{"formula": "bare Ru(0001) surface", "case": "(cyclopentadienyl)trimethoxohafnium adsorbed, A = 1.01 nm², P = 10 Pa", "xc": "transition-state theory on r2SCAN+rVV10", "log10 of the equilibrium fractional coverage by the intact molecule at 250 °C, ignoring reactions": 0.0}
{"formula": "non-crystalline SiO2 with 4.1 surface OH groups per square nanometer", "case": "Mo(C6H6)2 adsorbed on a full inhibitor layer of bis(dimethylamino)dimethylsilane (bound by SiMe2(NMe2)2 + H* → SiC4H12N* + C2H7N; 2.1 per nm²), less one molecule per cell,, A = 1.45 nm², P = 10 Pa", "xc": "transition-state theory on r2SCAN+rVV10", "remark": "not checked against measurements; a structure isn't fully relaxed; one patch of a glass that a learned potential made; the reference layer relaxed to a lower form; the slab has a lower form; with estimated vibrations", "log10 of the equilibrium fractional coverage by the intact molecule at 250 °C, ignoring reactions": -6.3}